According to r2SCAN meta-GGA, LiZnSi (space group P6̄m2, No. 187) has a magnetic moment per atom of 0.00 μ_B/atom. According to r2SCAN+rVV10, CrVO4-type TiPO₄ has a magnetic moment per atom of 0.00 μ_B/atom. According to r2SCAN meta-GGA, Pd₆In₂B (space group Fm3̄m, No. 225) has a magnetic moment per atom of 0.00 μ_B/atom. At the HSE06+D3 level, NaSrSb (space group Pnma, No. 62) shows a magnetic moment per atom of 0.00 μ_B/atom. According to r2SCAN meta-GGA, Zn₂GeMo₂O₈ (space group P6₃cm, No. 185) has a magnetic moment per atom of 0.00 μ_B/atom. According to r2SCAN meta-GGA, TlOCN (space group Ima2, No. 46) has a magnetic moment per atom of 0.00 μ_B/atom. At the r2SCAN+rVV10 level, P₂TeO₇ (space group P1̄, No. 2) shows a magnetic moment per atom of 0.00 μ_B/atom. At the r2SCAN+rVV10 level, LaGa₂ (space group P6/mmm, No. 191) shows a magnetic moment per atom of 0.00 μ_B/atom.